First-principles data

Q: What does RPBE//r2SCAN+rVV10 give for the reaction Al* + 3 F* + 2 HNMe2(g) → AlF(NMe2)2(g) + 2 HF(g) at the added Al atom (originally bonded to 5 F) on alpha-AlF₃ (011̄2) slab with one surplus AlF₃ formula unit on the surface (1.92 nm^2 surface supercell) (remark: r2SCAN+rVV10 missed its lab check on which materials etch)?
A: The energy change of the overall reaction per etched atom is 3.92 eV.

Task: estimate the rev-vdW-DF2//r2SCAN+rVV10 result for the reaction Sc* + 3 F* + 3 HI(g) → Sc vacancy + ScI3(g) + 3 HF(g) at a top Sc atom (originally bonded to 5 F) on 5-coordinated surface site of ScF₃ (100) (1.62 nm^2 surface supercell) (remark: r2SCAN+rVV10 missed its lab check on which materials etch; the vacancy's form may be peculiar to r2SCAN+rVV10).
Answer: energy change of the overall reaction per etched atom 5.87 eV

Task: estimate the ωB97M-V//r2SCAN+rVV10 result for the reaction Ga* + 3 F* + 3 Hhfac(g) → Ga vacancy + Ga(hfac)3(g) + 3 HF(g) at a top Ga atom (originally bonded to 5 F) on GaF₃ (amorphous) (1.39 nm^2 surface supercell) (remark: r2SCAN+rVV10 missed its lab check on which materials etch; one site of one small amorphous model).
Answer: energy change of the overall reaction per etched atom 1.38 eV

Task: estimate the HSE06-D3(BJ)//r2SCAN+rVV10 result for the reaction Zr* + 4 F* + Hacac(g) → Zr vacancy + ZrF3(acac)(g) + HF(g) at a top Zr atom (originally bonded to 6 F) on β-ZrF4(100) (1.54 nm² cell) (remark: r2SCAN+rVV10 missed its lab check on which materials etch).
Answer: energy change of the overall reaction per etched atom 2.87 eV

Q: What does ωB97M-V//r2SCAN+rVV10 give for the reaction Al* + 3 F* + 3 HNMe2(g) → Al vacancy + Al(NMe2)3(g) + 3 HF(g) at a top Al atom (originally bonded to 4 F and 2 O) on AlOF (amorphous) (rebuilt surface, 1.39 nm² simulation cell) (remark: r2SCAN+rVV10 missed its lab check on which materials etch; one site of one small amorphous model)?
A: The energy change of the overall reaction per etched atom is 8.48 eV.

Task: estimate the r2SCAN+rVV10 result for the reaction Zn* + 2 Cl* + pyridine(g) → Zn vacancy + ZnCl2(py)(g) (py = pyridine) at a top Zn atom (originally bonded to 4 Cl) on δ-phase ZnCl₂(100) (1.82 nm^2 surface supercell) (remark: not checked against measurements).
Answer: energy change of the overall reaction per etched atom 1.38 eV

Q: What does ωB97M-V//r2SCAN+rVV10 give for the reaction Ga* + 3 F* + 2 Hdmae(g) → Ga vacancy + GaF(dmae)2(g) + 2 HF(g) (dmae = 2-dimethylaminoethoxide) at a top Ga atom (originally bonded to 3 F and 2 O) on F-terminated β-Ga₂O₃(010) (11.6 F/nm²) (1.37 nm^2 surface supercell) (remark: r2SCAN+rVV10 missed its lab check on which materials etch; the surface is metastable, as it has a lower form)?
A: The energy change of the overall reaction per etched atom is 3.49 eV.

Q: What does r2SCAN+rVV10 give for the reaction Hf* + 4 F* + 2 Al(CH3)3(g) → Hf vacancy + HfF2(CH3)2(g) + 2 AlF(CH3)2(g) at a top Hf atom (originally bonded to 5 F and 1 O) on a-HfO₂ with 6.7 F/nm² (1.19 nm^2 surface supercell) (remark: this method missed its lab check on which materials etch; one patch of a glass that a learned potential made; the surface is metastable, as it has a lower form)?
A: The energy change of the overall reaction per etched atom is 4.68 eV.

Q: What does RPBE//r2SCAN+rVV10 give for the reaction Hf* + 4 F* + 3 HCl(g) → Hf vacancy + HfFCl3(g) + 3 HF(g) at a top Hf atom (originally bonded to already come out onto the surface, 6.3 Å from its site, and has 6 F) on fluorinated monoclinic HfO2(-111), with 18.3 F per nm² (in a rebuilt form of the surface, 1.31 nm² cell) (remark: r2SCAN+rVV10 missed its lab check on which materials etch; the surface has many rebuilt forms, and lower ones may exist; the surface is metastable, as it has a lower form)?
A: The energy change of the overall reaction per etched atom is 1.70 eV.

Task: estimate the HSE06-D3(BJ)//r2SCAN+rVV10 result for the reaction Y* + 3 F* + 2 H2(g) → Y vacancy + YH2F(g) + 2 HF(g) at a top Y atom (originally bonded to 8 F) on YF₃(010) slab (1.66 nm^2 surface supercell) (remark: r2SCAN+rVV10 missed its lab check on which materials etch).
Answer: energy change of the overall reaction per etched atom 10.53 eV

Task: estimate the r2SCAN+rVV10 result for the reaction Zn* + 2 F* + 2 CH4(g) → Zn(CH3)2(g) + 2 HF(g) at the added Zn atom (originally bonded to 5 F) on ZnF₂(110) + 1 ZnF₂ unit (1.65 nm^2 surface supercell) (remark: this method missed its lab check on which materials etch).
Answer: energy change of the overall reaction per etched atom 4.36 eV

Task: estimate the r2SCAN+rVV10 result for the reaction Cu* + HCl(g) + PEt3(g) → CuCl(PEt3)(g) + 0.5 H2(g) at the added Cu atom (originally bonded to 3 Cu) on Cu(111) with a single adatom (1.37 nm^2 surface supercell) (remark: not checked against measurements).
Answer: energy change of the overall reaction per etched atom -1.27 eV

Q: What does HSE06-D3(BJ)//r2SCAN+rVV10 give for the reaction Al* + 3 F* + 3 Hacac(g) → Al vacancy + Al(acac)3(g) + 3 HF(g) at a top Al atom (originally bonded to 3 F and 3 O) on fluorinated α-Al₂O₃(0001) with 10.2 F/nm² (rebuilt surface, 1.37 nm² simulation cell) (remark: r2SCAN+rVV10 missed its lab check on which materials etch; the starting site has a lower form; the surface has many rebuilt forms, and lower ones may exist)?
A: The energy change of the overall reaction per etched atom is 3.36 eV.

Task: estimate the RPBE//r2SCAN+rVV10 result for the etch reaction LaF3(s) + TMEDA(g) → LaF3(TMEDA)(g) (TMEDA = tetramethylethylenediamine) of bulk LaF₃ crystal (P-3c1) (remark: only r2SCAN+rVV10 has a lab check's verdict).
Answer: energy change of the overall reaction per etched atom 1.32 eV

Q: What does RPBE//r2SCAN+rVV10 give for the etch reaction SnO2(s) + 4 Hhfac(g) → Sn(hfac)4(g) + 2 H2O(g) of bulk SnO₂ crystal (P42/mnm) (remark: only r2SCAN+rVV10 has a lab check's verdict)?
A: The energy change of the overall reaction per etched atom is 1.14 eV.

Task: estimate the HSE06-D3(BJ)//r2SCAN+rVV10 result for the etch reaction MgCl2(s) + PEt3(g) → MgCl2(PEt3)(g) of bulk MgCl₂ crystal (R-3m) (remark: only r2SCAN+rVV10 has a lab check's verdict).
Answer: energy change of the overall reaction per etched atom 1.43 eV

Task: estimate the HSE06-D3(BJ)//r2SCAN+rVV10 result for the reaction Sr* + 2 F* + H(Me2amd)(g) → Sr vacancy + SrF(Me2amd)(g) + HF(g) (Me2amd = N,N'-dimethylacetamidinate) at a top Sr atom (originally bonded to 7 F) on SrF2(111) (1.29 nm² cell) (remark: r2SCAN+rVV10 missed its lab check on which materials etch).
Answer: energy change of the overall reaction per etched atom 6.98 eV

Q: What does RPBE//r2SCAN+rVV10 give for the reaction Hf* + 4 F* + 4 HNMe2(g) → Hf vacancy + Hf(NMe2)4(g) + 4 HF(g) at a top Hf atom (originally bonded to 6 F) on HfF4(100) (1.52 nm² cell) (remark: r2SCAN+rVV10 missed its lab check on which materials etch)?
A: The energy change of the overall reaction per etched atom is 6.02 eV.

Q: What does HSE06-D3(BJ)//r2SCAN+rVV10 give for the etch reaction CoCl2(s) + DME(g) → CoCl2(DME)(g) (DME = 1,2-dimethoxyethane) of bulk CoCl2 (R-3m) (remark: only r2SCAN+rVV10 has a lab check's verdict)?
A: The energy change of the overall reaction per etched atom is 0.94 eV.

Task: estimate the RPBE//r2SCAN+rVV10 result for the etch reaction NiCl2(s) + DME(g) → NiCl2(DME)(g) (DME = 1,2-dimethoxyethane) of bulk NiCl₂ crystal (R-3m) (remark: only r2SCAN+rVV10 has a lab check's verdict).
Answer: energy change of the overall reaction per etched atom 0.54 eV

Q: What does rev-vdW-DF2//r2SCAN+rVV10 give for the reaction Zn* + 2 F* + 2 HI(g) → Zn vacancy + ZnI2(g) + 2 HF(g) at a top Zn atom (originally bonded to 4 F and 1 O) on fluorinated w-ZnO(101̄0) (11.9 F/nm²) (1.34 nm^2 surface supercell) (remark: r2SCAN+rVV10 missed its lab check on which materials etch; the surface is metastable, as it has a lower form)?
A: The energy change of the overall reaction per etched atom is 0.51 eV.

Q: What does RPBE//r2SCAN+rVV10 give for the reaction Ba* + 2 F* + CH4(g) → Ba vacancy + BaF(CH3)(g) + HF(g) at a top Ba atom (originally bonded to 7 F) on BaF₂(111) slab (1.48 nm^2 surface supercell) (remark: r2SCAN+rVV10 missed its lab check on which materials etch)?
A: The energy change of the overall reaction per etched atom is 7.09 eV.

Task: estimate the ωB97M-V//r2SCAN+rVV10 result for the reaction Mn* + 2 Cl* + 2 PMe3(g) → Mn vacancy + MnCl2(PMe3)2(g) at a top Mn atom (originally bonded to 5 Cl) on MnCl₂(101̄4) slab (1.58 nm^2 surface supercell) (remark: not checked against measurements).
Answer: energy change of the overall reaction per etched atom 0.96 eV

Q: What does r2SCAN+rVV10 give for the reaction Hf* + 4 F* + H2(g) → HfHF3(g) + HF(g) at the added Hf atom (originally bonded to 6 F) on HfF₄(100) + 1 HfF₄ unit (1.52 nm^2 surface supercell) (remark: this method missed its lab check on which materials etch)?
A: The energy change of the overall reaction per etched atom is 4.27 eV.